crystal & space group & case & theory & surface formation energy [J m-2] \\
\hline
orthorhombic Bi2Se3 & Pnma & (001) surface, 11.4 Å film & MACE-MPA-0 (machine-learned potential) & 0.17 \\
GaPO4 & C2221 & (110) surface, 4.8 Å film & DFT (LDA) & 0.67 \\
rocksalt aluminum nitride(110) surface & - & 7.2 Å film & DFT-PBE & 3.16 \\
YbTe & Fm-3m & (001) surface, 9.3 Å film & MACE-MPA-0 (machine-learned potential) & 0.43 \\
PbSn3O8 & Cmmm & (010) surface, 6.9 Å film & PET-MAD-S 1.6 (machine-learned potential) & 0.97 \\
ordered Cd0.5Mg0.5S(11-20) surface & P3m1, trigonal & 4.1 Å film & DFT-PBEsol & 0.44 \\
yttrium cobalt silver antimonide (Y2CoAgSb2) & R3m, rhombohedral & (11-20) slab, 6.8 Å film & DFT-PBEsol & 1.19 \\
cobalt nickel silicide (CoNiSi4) & P4/mmm, tetragonal & (101) slab, 6.2 Å film & SevenNet-l3i5 (machine-learned potential) & 1.30 \\